Calculated properties

When the aqueous equilibrium [Ge(C6H4O2)2(H2O)2] ⇌ [Ge(C6H4O2)2(OH)(H2O)]⁻ + H⁺ (ligand, in any protonation state: catecholate) is calculated with PBE0-D3(BJ)/SMD//B3LYP-D4 with no outer waters and a literature proton hydration energy (remark: the same calculation in ωB97M-V/SMD missed its lab check; the method's mean absolute error on like measurements is 4.1 log units), the pKa at 25 °C is -0.4.